[GGA-PBEsol] NbTaW2 (space group P4/mmm, No. 123): average volume per atom = 16.5 Å³ per atom